formula	case	method	remark	relative energy (references: bulk monoclinic P21/c and free H2O, 0 K) [meV per cation]	relative energy (vs. this slab's lowest-energy structure found) [meV per cation]
T-phase (P42/nmc) Hf0.5Zr0.5O2 (001) film with 8 layers of metal ions and vacuum on both sides	indices in the a, b, c = 3.6, 3.6, 5.2 Å setting, Hf/Zr alternating plane by plane, after adsorption of 2 H2O per side per 26 Å² cell	r2SCAN+rVV10	not checked against measurements; it may have no barrier to the lower form; only metastable	94.9	78